{"compound": "bare m-HfO2(-111) surface", "system": "F atom (in C5HF6O2; bonded to C; F-C 1.34 Å; one of 3 alike) of reacted hexafluoroacetylacetone (enol) (split into C5HF6O2 (on Hf) and H (on O)), coverage 0.76 per nm²", "method": "r2SCAN on r2SCAN+rVV10 geometries", "remark": "other products may be lower", "ground-state partial charge on F from Bader analysis [e]": -0.66, "Bader charge of F with the core hole (hole charge included) [e]": 0.07, "Bader electrons gained by the adsorbate upon core-hole creation (overestimates the charge transfer)": 0.10, "spread of the F 1s initial-state shifts across like atoms (highest minus lowest) [eV]": 0.09}
{"compound": "Ir(111)-(2×2) with 0.25 ML of O in fcc sites", "system": "F atom (bonded to Ir of the surface) of reacted hexafluorobutadiene (split into F (on Ir) and C4F5 (on Ir and O)), coverage 0.98 per nm²", "method": "r2SCAN on r2SCAN+rVV10 geometries", "remark": "other products may be lower", "ground-state partial charge on F from Bader analysis [e]": -0.59, "Bader charge of F with the core hole (hole charge included) [e]": 0.00, "Bader electrons gained by the adsorbate upon core-hole creation (overestimates the charge transfer)": 0.52}
{"compound": "a-SiO2 (4.1 OH/nm²)", "system": "F atom (in a molecule with no bond to the surface; bonded to C; one of 6 alike) of intact adsorbed hexafluoroacetylacetone (enol), coverage 0.69 per nm²", "method": "r2SCAN on r2SCAN+rVV10 geometries", "remark": "one small patch, and a learned potential made the glass; the surface is metastable, as it has a lower form", "ground-state partial charge on F from Bader analysis [e]": -0.66, "Bader charge of F with the core hole (hole charge included) [e]": 0.07, "Bader electrons gained by the adsorbate upon core-hole creation (overestimates the charge transfer)": 0.03, "spread of the F 1s initial-state shifts across like atoms (highest minus lowest) [eV]": 0.60}
{"compound": "Ru(0001) with a quarter monolayer of atomic oxygen adsorbed at hcp hollows in a (2×2) arrangement", "system": "F atom (bonded to H, and to Ru of the surface; donating an H bond to O) of intact adsorbed HF, coverage 0.99 per nm²", "method": "r2SCAN on r2SCAN+rVV10 geometries", "ground-state partial charge on F from Bader analysis [e]": -0.78, "Bader charge of F with the core hole (hole charge included) [e]": -0.28, "Bader electrons gained by the adsorbate upon core-hole creation (overestimates the charge transfer)": 0.27}
{"compound": "bare (100)-oriented silicon surface with asymmetric dimers in a primitive (2×2) pattern", "system": "F atom (bonded to C, and to Si of the surface) of intact adsorbed CH3F, coverage 0.85 per nm²", "method": "r2SCAN on r2SCAN+rVV10 geometries", "remark": "less sure, as electrons probably drifted into a level that the hole pulls down", "Bader charge of F with the core hole (hole charge included) [e]": -0.03, "Bader electrons gained by the adsorbate upon core-hole creation (overestimates the charge transfer)": 0.32}
{"compound": "hydroxylated alpha-phase Al2O3 (0001) with 15.3 × 10¹⁴ bridging OH groups per cm²", "system": "F atom (bonded to Ti; accepting 2 H bonds from O; one of 2 alike) of intact adsorbed TiF4, coverage 0.73 per nm²", "method": "r2SCAN on r2SCAN+rVV10 geometries", "ground-state partial charge on F from Bader analysis [e]": -0.69, "Bader charge of F with the core hole (hole charge included) [e]": 0.01, "Bader electrons gained by the adsorbate upon core-hole creation (overestimates the charge transfer)": 0.18, "spread of the F 1s initial-state shifts across like atoms (highest minus lowest) [eV]": 0.06}